First-principles data

When a HfSe₂/CdPSe₃ van der Waals heterostructure is calculated with r2SCAN+rVV10 with HSE06 band edges, the CBO (HfSe₂ relative to CdPSe₃) is -0.869 eV.
We ran r2SCAN+rVV10 with HSE06 band edges on a SnS/PbI₂ van der Waals heterostructure and found that its CBO (SnS relative to PbI₂) is 1.30 eV.
When MoO3 on CdI2 is calculated with r2SCAN+rVV10 with HSE06 band edges (remark: unreliable, as it has next to no gap), the CBO (MoO₃ relative to CdI₂) is -2.63 eV.
We ran r2SCAN+rVV10 with HSE06 band edges on a ZrS₂/MoₓW₁₋ₓSe₂ (x = 0.25) van der Waals heterostructure and found that its CBO (ZrS₂ relative to Mo₀.₂₅W₀.₇₅Se₂) is -1.34 eV.
When a SnSe₂/Bi₂Te₂Se van der Waals heterostructure is calculated with r2SCAN+rVV10 with HSE06 band edges, the CBO (SnSe₂ relative to Bi₂Te₂Se) is 0.00501 eV.
We ran r2SCAN+rVV10 with HSE06 band edges on a WSe₂/HfNBr van der Waals heterostructure and found that its CBO (WSe₂ relative to HfNBr) is 0.517 eV.
When a Ca(OH)₂/PtSSe van der Waals heterostructure is calculated with r2SCAN+rVV10 with HSE06 band edges, the CBO (Ca(OH)₂ relative to PtSSe) is 2.83 eV.
We ran r2SCAN+rVV10 with HSE06 band edges on a PtSeTe/HfSe₂ van der Waals heterostructure (remark: unreliable, as it has next to no gap) and found that its CBO (PtSeTe relative to HfSe₂) is 0.930 eV.
We ran r2SCAN+rVV10 with HSE06 band edges on a PbBi₂Te₄/In2Se3-tet van der Waals heterostructure and found that its CBO (PbBi₂Te₄ relative to In₂Se₃-tet) is -0.994 eV.
When a MgPSe₃/ZrNI van der Waals heterostructure is calculated with r2SCAN+rVV10 with HSE06 band edges, the CBO (MgPSe₃ relative to ZrNI) is 0.663 eV.
When a MoS₂/In2Se3-tet van der Waals heterostructure is calculated with r2SCAN+rVV10 with HSE06 band edges, the CBO (MoS₂ relative to In₂Se₃-tet) is -0.177 eV.
We ran r2SCAN+rVV10 with HSE06 band edges on a ScOBr/SnS van der Waals heterostructure and found that its CBO (ScOBr relative to SnS) is -0.349 eV.
When a MoSe₂/PtSeS van der Waals heterostructure is calculated with r2SCAN+rVV10 with HSE06 band edges, the CBO (MoSe₂ relative to PtSeS) is 0.664 eV.
We ran r2SCAN+rVV10 with HSE06 band edges on an InOBr/SnS₂ van der Waals heterostructure and found that its CBO (InOBr relative to SnS₂) is 0.619 eV.
When a Bi₂Te₃/PbI₂ van der Waals heterostructure is calculated with r2SCAN+rVV10 with HSE06 band edges, the CBO (Bi₂Te₃ relative to PbI₂) is -0.730 eV.
We ran r2SCAN+rVV10 with HSE06 band edges on a WSi₂N₄/Bi₂Se₃ van der Waals heterostructure and found that its CBO (WSi₂N₄ relative to Bi₂Se₃) is 2.44 eV.
We ran r2SCAN+rVV10 with HSE06 band edges on a CaFI/ZrS₂ van der Waals heterostructure and found that its CBO (CaFI relative to ZrS₂) is 3.21 eV.
When a WTeS/PdS₂ van der Waals heterostructure is calculated with r2SCAN+rVV10 with HSE06 band edges, the CBO (WTeS relative to PdS₂) is -0.381 eV.
When a WSSe/MoTeS van der Waals heterostructure is calculated with r2SCAN+rVV10 with HSE06 band edges, the CBO (WSSe relative to MoTeS) is 1.36 eV.
We ran r2SCAN+rVV10 with HSE06 band edges on MoSeTe on GaS and found that its CBO (MoSeTe relative to GaS) is 0.119 eV.
We ran r2SCAN+rVV10 with HSE06 band edges on a MoₓW₁₋ₓS₂ (x = 0.75)/PtSTe van der Waals heterostructure and found that its CBO (Mo₀.₇₅W₀.₂₅S₂ relative to PtSTe) is -0.255 eV.
When a HfNCl/WS₂ van der Waals heterostructure is calculated with r2SCAN+rVV10 with HSE06 band edges, the CBO (HfNCl relative to WS₂) is -0.294 eV.
We ran r2SCAN+rVV10 with HSE06 band edges on a MoₓW₁₋ₓSe₂ (x = 0.5)/WSSe van der Waals heterostructure and found that its CBO (Mo₀.₅W₀.₅Se₂ relative to WSSe) is -0.339 eV.
We ran r2SCAN+rVV10 with HSE06 band edges on a GeI₂/PtS₂ van der Waals heterostructure and found that its CBO (GeI₂ relative to PtS₂) is 0.638 eV.
We ran r2SCAN+rVV10 with HSE06 band edges on a GaGeTe/SnS₂ van der Waals heterostructure (remark: unreliable, as it has next to no gap) and found that its CBO (GaGeTe relative to SnS₂) is 1.17 eV.
We ran r2SCAN+rVV10 with HSE06 band edges on WS2 on BiITe and found that its CBO (WS₂ relative to BiITe) is 0.816 eV.
When BiClTe on SnSe2 is calculated with r2SCAN+rVV10 with HSE06 band edges, the CBO (BiClTe relative to SnSe₂) is 0.549 eV.
When a WS₂/ZrS₂ van der Waals heterostructure is calculated with r2SCAN+rVV10 with HSE06 band edges, the CBO (WS₂ relative to ZrS₂) is 1.19 eV.
When a WTeS/MoₓW₁₋ₓSe₂ (x = 0.75) van der Waals heterostructure is calculated with r2SCAN+rVV10 with HSE06 band edges, the CBO (WTeS relative to Mo₀.₇₅W₀.₂₅Se₂) is -0.614 eV.
When a ScOBr/HfSe₂ van der Waals heterostructure is calculated with r2SCAN+rVV10 with HSE06 band edges, the CBO (ScOBr relative to HfSe₂) is 1.48 eV.
When a PtS₂/MoₓW₁₋ₓSe₂ (x = 0.25) van der Waals heterostructure is calculated with r2SCAN+rVV10 with HSE06 band edges, the CBO (PtS₂ relative to Mo₀.₂₅W₀.₇₅Se₂) is -0.598 eV.
We ran r2SCAN+rVV10 with HSE06 band edges on an antimonene/WSTe van der Waals heterostructure and found that its CBO (antimonene relative to WSTe) is -0.361 eV.